Computed values

gaseous TeCl4, name: tellurium tetrachloride by G0W0@ωB97X-D3(BJ)//ωB97X-D3(BJ) (remark: not checked against measurements) -> binding energy of occupied level 2 (counted from the highest, with levels of like energy grouped) 11.3 eV, binding energy of occupied level 3 (counted from the highest, with levels of like energy grouped) 11.6 eV, binding energy of occupied level 4 (counted from the highest, with levels of like energy grouped) 12.8 eV, binding energy of occupied level 5 (counted from the highest, with levels of like energy grouped) 13.0 eV, binding energy of occupied level 6 (counted from the highest, with levels of like energy grouped) 13.3 eV, binding energy of occupied level 7 (counted from the highest, with levels of like energy grouped) 15.0 eV